First-principles data

formula, symmetry, system, functional, remark, electron effective mass m* [m_0]
Al3 Ga1 N7 Y3, #8, -, r2SCAN, -, 0.31
Hg1 Mg6 Se6 Te2 Zn1, #8, -, r2SCAN, -, 0.20
Cd1 Cu2 S4 Si1, #121, -, HISS, -, 0.24
S1 Se1 Zr1, #31, "atomically thin sheet, 1 layer", r²SCAN+D3(BJ)-ATM, -, 0.69
O8 Sr6 Ti1, #225, -, r2SCAN, doubtful: two programs disagree under PBEsol, 0.59
Ga2 In1 P2 Sb1, #44, -, HSEsol, -, 0.08
Ga2 Se1 Te1, #62, "atomically thin sheet, 2 layers", PBEsol+D3, doubtful: the result may have an error that comes from the set-up or the analysis, 0.20
MgAlGaSe2Te2, C2, -, LDA, -, 0.30
Ca3PbGe2O8, C2, -, HSE06, doubtful, 1.60
Br3 Cl4 Cs4 I1 Pb2, #38, -, PBEsol, -, 0.31
Ga8 S8 Se3 Te1, #25, -, PBEsol, -, 0.43
KNaPH, P3m1, -, r²SCAN+D3(BJ)-ATM, -, 0.32